| Crystal | Symmetry | Case | Theory | Remark | Result |
|---|---|---|---|---|---|
| Bi4Sb2Te9 | C2/m | - | PET-MAD-S 1.6+D3(BJ) (machine-learned potential) | - | volume 34.4 Å3/atom |
| (11-20)-oriented ordered Ta<sub>0.5</sub>Nb<sub>0.5</sub>C surface | P-6m2 | 9.1 Å slab | GGA-PBEsol | - | surface energy γ 2.78 J m⁻² |
| Ge3Si | P3m1 | Mn substituting for Si, 1 in 9 | GGA-PBEsol | doubtful: the moment doesn't fit the electron count, so bands are partly filled on this k-mesh | cell spin magnetic moment 3.498 μB; largest on-site spin moment 3.741 μB |
| ordered Si<sub>0.5</sub>Ge<sub>0.5</sub> | P3m1 | neutral V<sub>Si</sub>, 36-atom host supercell | HSE06 | - | largest on-site spin moment 0.000 μB |